amorphous SiO2 with 4.1 OH per nm², reaction O-H* + O-AlBr2* → (O)2AlBr* + HBr (later ligand exchange; following O-H* + AlBr3 → O-AlBr2* + HBr; the grafted Al is bonded to one O and one OH of the surface), 1.45 nm² cell; HSE06-D3(BJ)//r²SCAN+rVV10 (remark: r2SCAN+rVV10 missed its lab check on barriers; one patch of a glass that a learned potential made); E_a 1.40 eV